Simulation summary

r2SCAN on HSE06 geometries run on hexagonal gallium(III) nitride, Zn on the Ga site complexed with Al on the Ga site (Zn_{Ga}–Al_{Ga}), charge 0, spin 1/2, about C1 symmetry, nucleus: N with 3 Ga at 1.95 Å and 1 Zn at 2.24 Å, with the most spin finished: ¹⁴N nuclear quadrupole coupling constant = 2.10 MHz, integrated spin magnetization in the atom's Voronoi volume = 0.389 electrons